Computed values

Zr5Ru6Al (No. 71), neutral Zr monovacancy (site 3 of 3), 24-atom cell | PBEsol | density of states within about 0.4 eV of the Fermi energy 0.588 states/eV per atom
Co8Ni (No. 139) | HSE06 | density of states within about 0.4 eV of the Fermi energy 0.417 states/eV per atom | spin polarization near the Fermi level -60.25 % | largest single-site spin moment (m_max) 1.993 μB
NdFe4Al8 (I4/mmm), neutral Al vacancy (14-fold site), 26-atom cell | r²SCAN | density of states within about 0.4 eV of the Fermi energy 0.574 states/eV per atom | spin polarization near the Fermi level -28.25 % | total spin magnetic moment of the cell 20.91 μB | largest single-site spin moment (m_max) 2.691 μB
Ba4In2O (No. 141) | r2SCAN+SOC | density of states within about 0.4 eV of the Fermi energy 0.267 states/eV per atom
Sr2ScZrO6 (No. 14) | GAM | density of states within about 0.4 eV of the Fermi energy 0.912 states/eV per atom
W2Mo4C5Si (No. 156), neutral Si antisite on the Mo site (site 2 of 4), 48-atom cell | HSE06 | density of states within about 0.4 eV of the Fermi energy 0.252 states/eV per atom
4Hb-TaSe2 (P63/mmc), Te substituting for Se (site 1 of 2), 1 in 24 | LDA | density of states within about 0.4 eV of the Fermi energy 0.563 states/eV per atom
Ca2Cu4Zn3Al (No. 115) | HSE06 (remark: doubtful: the cells may differ in a second way, such as a distortion that only some of them made, so their differences needn't come from the stated change) | density of states within about 0.4 eV of the Fermi energy 0.358 states/eV per atom